Computed values

At the r²SCAN+rVV10 level, cadmium diarsenide (I4122, tetragonal) shows a rigidity modulus of 22 GPa and an E-modulus of 57 GPa.
At the r²SCAN level, K2CdO2 (Pbcn, orthorhombic) shows a rigidity modulus of 18 GPa and an E-modulus of 48 GPa.
According to r²SCAN+rVV10, ZnBe4Se4S (P21, monoclinic) has a rigidity modulus of 52 GPa and an E-modulus of 128 GPa.
At the r²SCAN level, Ti12Rh8Au5 (I4/mmm, tetragonal) shows a rigidity modulus of 61 GPa and an E-modulus of 165 GPa.
At the r²SCAN level, Gd8Si4O19 (P21, monoclinic) shows a rigidity modulus of 56 GPa and an E-modulus of 146 GPa.
At the r²SCAN+U level, lithium metavanadate (P21/c, monoclinic) shows a rigidity modulus of 23 GPa and an E-modulus of 59 GPa.
According to r²SCAN+rVV10, V2Mn3As3 (P63/mcm) has a rigidity modulus of 39 GPa and an E-modulus of 100 GPa.
At the r²SCAN level, Zr2CoRu (Fm-3m) shows a rigidity modulus of 70 GPa and an E-modulus of 183 GPa.
At the r²SCAN level, Mg2Ni2Al (I4/mmm, tetragonal) shows a rigidity modulus of 45 GPa and an E-modulus of 115 GPa.
According to r²SCAN, CrB-type calcium monosilicide has a rigidity modulus of 42 GPa and an E-modulus of 101 GPa.
At the LDA level, CuAu3Al2 (Pmn21, orthorhombic) shows a rigidity modulus of 39 GPa and an E-modulus of 110 GPa.
According to r²SCAN, TaSbO4 (P-1) has a rigidity modulus of 49 GPa and an E-modulus of 123 GPa.
At the r²SCAN+rVV10 level, LaRu2B2 (Fddd, orthorhombic) shows a rigidity modulus of 59 GPa and an E-modulus of 160 GPa.
At the r²SCAN level, Ba2PtAu2 (Cmcm, orthorhombic) shows a rigidity modulus of 16 GPa and an E-modulus of 44 GPa.
At the r²SCAN level, AgRu(SO4)2 (C2/m, monoclinic) shows a rigidity modulus of 27 GPa and an E-modulus of 70 GPa.
According to r²SCAN, La4Si2O7Se3 (I41/amd, tetragonal) has a rigidity modulus of 47 GPa and an E-modulus of 123 GPa.
At the r²SCAN level, Ba3Sc2HfO8 (P4/mmm, tetragonal) shows a rigidity modulus of 72 GPa and an E-modulus of 182 GPa.
According to r²SCAN+rVV10, CaZrSb (P4/nmm, tetragonal) has a rigidity modulus of 39 GPa and an E-modulus of 98 GPa.
At the r²SCAN level, Ta4RePt2 (P4/nmm, tetragonal) shows a rigidity modulus of 107 GPa and an E-modulus of 282 GPa.
At the r²SCAN level, LaY10AcN12 (P4mm, tetragonal) shows a rigidity modulus of 91 GPa and an E-modulus of 219 GPa.
At the r²SCAN+rVV10 level, K19InSn(CN2)11 (P1) shows a rigidity modulus of 10 GPa and an E-modulus of 27 GPa.
At the r²SCAN level, Bi2Sb3As3O12 (P-1, triclinic) shows a rigidity modulus of 14 GPa and an E-modulus of 32 GPa.
According to r²SCAN, Co2Ni3P3 (Pbam, orthorhombic) has a rigidity modulus of 48 GPa and an E-modulus of 134 GPa.
At the r²SCAN level, Ti16Os16Ir16Ga15Ge (I-42m, tetragonal) shows a rigidity modulus of 120 GPa and an E-modulus of 313 GPa.